## orthorhombic ordered Cs0.2Rb0.8I [#71]
r2SCAN+rVV10 results
Rb–I nearest-neighbor distance: 3.64 Å
Cs–I nearest-neighbor distance: 3.70 Å

## monoclinic potassium dysprosium neptunium selenide K2Dy2NpSe6 [#12]
r2SCAN+rVV10 results
average Bader volume of K: 22.1 Å³
average Bader volume of Dy: 16.5 Å³
average Bader volume of Np: 20.2 Å³
average Bader volume of Se: 39.1 Å³

## trigonal SrNbSbO6 [#163]
r2SCAN shifted to the HSE06 gap results
direct absorption onset at α = 1 μm⁻¹: 4.85 eV
calculated absorption onset relative to the band gap: 0.42 eV
direct absorption onset at α = 10 μm⁻¹: 5.21 eV
absorption coefficient at 589 nm from direct transitions: 0.00 per μm
photovoltaic efficiency limit of a 0.5 μm film from direct optical transitions: 0.0 %

## HfRh5In4 [P4/mmm]
r2SCAN meta-GGA results
mean atomic volume: 17 Å^3/atom